First-principles data

lead tin selenide Pb₇SnSe₈ [P1̄] by hybrid DFT (HSE06) -> lattice parameter a 4.350 Å, cell parameter along the b axis 9.729 Å, lattice constant c 11.51 Å
potassium lithium tin telluride K₂Li₂SnTe₄, (110) thin film, ~9 Å thick, indexed on the ordered crystal's axes by DFT-PBEsol -> lattice parameter a 7.396 Å, cell parameter along the b axis 8.638 Å, ⟨dNN⟩ 2.900 Å, vertical height h between the lowest and highest atoms 7.787 Å
strontium platinum gallium germanide Sr₃PtGa₃Ge₂ [P6̄2m] by DFT (r2SCAN) (remark: doubtful) -> electronic density of states near the Fermi level (within about 0.2 eV) 0.360 states/eV per atom
Pd-In compound PdIn₂ [Fddd], (0 1 0) slab, film 9.8 angstroms in thickness by DFT (r2SCAN) -> E_vac − EF 4.13 eV
Ba-Sr compound Ba₂Sr₇ [P3̄1m], neutral Ba-on-Sr antisite (next to 2 Ba and 10 Sr), 27-atom supercell by DFT (r2SCAN) -> average outward movement of the atoms coordinating the defect site 0.027 Å, maximum displacement of a host atom from its unrelaxed position 0.036 Å
Sr-Al-Sn compound Sr₅Al₅Sn [P6̄m2], neutral B interstitial defect, relative to the pure elements, supercell of 44 atoms by r2SCAN+SOC -> formation enthalpy 1.77 eV
molybdenum indium oxide MoInO₄ [Cmmm] by GAM -> calculated energy band gap 0.37 eV
La-Ag-Sn compound La₂Ag₂Sn₃ [P2₁/m], neutral Sn vacancy (6-fold site), 28-atom supercell by HISS -> electronic density of states near the Fermi level (within about 0.4 eV) 0.282 states/eV per atom
ordered AlAs₀.₄Sb₀.₆ [R3m], (112̄0) slab, film 8.4 angstroms in thickness by DFT-PBEsol -> calculated energy band gap 0.75 eV
glaserite-type Cs₁.₅Na₀.₅MoO₄, neutral O vacancy (2-fold site), 28-atom supercell by DFT-PBEsol -> calculated largest gap near EF 2.729 eV, calculated electronic gap between occupied and empty levels 1.489 eV
V-Ru compound V₂Ru [I4/mmm], Os at the Ru position, substitution level 1/9 by HSE03 -> electronic density of states near the Fermi level (within about 0.4 eV) 0.602 states/eV per atom
ordered CuGa₀.₅Al₀.₅Se₂ [I4̄2m], Sn at the Al position, substitution level 1/5 by optB86b-vdW (remark: doubtful: the moment doesn't fit the electron count, so bands are partly filled on this k-mesh) -> net magnetic moment of the simulation cell (spin only) 0.629 μB, highest spin moment of any atom 0.085 μB
strontium indium germanide Sr₃In₄Ge₂ [C2/m] by DFT-PBEsol -> lowest optical phonon frequency at Γ (imaginary shown as negative) 49.41 cm⁻¹
Ba-Pt-Al compound BaPtAl₂ [Cmcm], (0 0 1) slab, film 3.7 angstroms in thickness by r2SCAN+SOC -> calculated energy band gap 0.00 eV
La3Pd3Ag3Al5Ga [P2], far pair by HISS -> electronic density of states near the Fermi level (within about 0.4 eV) 0.510 states/eV per atom
Mg-Zr-Rh-In compound MgZrRhIn [F4̄3m] by LDA+SOC -> elastic modulus C44 90.75 GPa, Voigt-Reuss-Hill Poisson ratio ν_VRH 0.334, polycrystalline P-wave velocity 5.032 km/s, S-wave velocity of the polycrystalline material 2.515 km/s, Debye temperature from elastic wave velocities 326.1 K
full-Heusler AlCo₂Mn, Fe at the Al position, substitution level 1/8 by DFT-PBEsol -> energy of substitution 1.42 eV
lead cadmium tin sulfide PbCdSn₂S₄ [C2/m] by MS-PBEl -> hole effective mass (harmonic mean over directions) 0.224 mₑ
calcium platinum gold germanide Ca₂Pt₃AuGe₄ [C222] by DFT (r2SCAN) -> electronic density of states near the Fermi level (within about 0.4 eV) 0.400 states/eV per atom
niobium molybdenum silicide NbMo₂Si₆ [C222], Hf at the Mo position, substitution level 1/8 by optB88-vdW (remark: doubtful: it includes the strain energy of another functional's geometry) -> energy of substitution -0.41 eV
SnPbPo₂ [R3̄m], (101̄0) slab, film 8.0 angstroms in thickness by DFT (r2SCAN) -> calculated energy band gap 0.74 eV
Fe4RhPd4 [I4/mmm], neutral Pd vacancy, 27-atom cell by DFT (r2SCAN) -> average outward movement of the atoms coordinating the defect site -0.054 Å, maximum displacement of a host atom from its unrelaxed position 0.281 Å
LaScHfPt2 [F222] by DFT (r2SCAN) -> Debye temperature from elastic wave velocities 190.0 K
CsOsNO3 [Pnma], (010) surface, 7.3 Å film by hybrid DFT (HSE06) -> ionization potential (IP) 7.95 eV